hexagonal VN (P-62m, no. 189)
functional: PBEsol
density: 5.957 g/cm3
average nearest-neighbor distance: 1.916 angstrom
lattice parameter a: 4.861 angstrom
cell parameter along the c axis: 2.654 angstrom
average first-shell bond length around the V site: 1.983 angstrom
measured: VN (B1 rock-salt, Fm-3m): density = 6.04 g/cm³ (directly measured, not X-ray)

hexagonal Mn2PAs (P-6m2, no. 187)
functional: PBE
density: 6.221 g/cm3
average nearest-neighbor distance: 2.409 angstrom
lattice parameter a: 3.461 angstrom
cell parameter along the c axis: 5.554 angstrom
Mn-site bond length averaged over the 8 nearest neighbours: 2.520 angstrom